DFT results

WC gives Cs2TeCl4Br2 [I4/mmm] a CBM effective mass of 0.65 m_0. r²SCAN gives Ta3Ir2PdGaAlIn [Pm] (uniaxial strain ∥ [001]: -1.5%) an electronic density of states near the Fermi level (within about 0.2 eV) of 0.441 states/eV per atom, a strain energy of 2.700 meV/atom and a σ (uniaxial, tension positive) of -3.514 GPa. PBEsol predicts that CaMg2MnSe4 [Fmmm] (remark: doubtful: it relaxed to a cell whose proportions differ from the given one's by over 8%) has a highest spin magnetic moment among all atomic sites of 4.194 μ_B. PBEsol gives LaHfPO6 [P312] a lowest zone-centre optic mode frequency (negative when imaginary) of 84.06 cm⁻¹, an ε∞ (isotropic average) of 4.087, a long-wavelength refractive index n∞ averaged over polarisation directions of 2.022 and a ne − no of -0.097.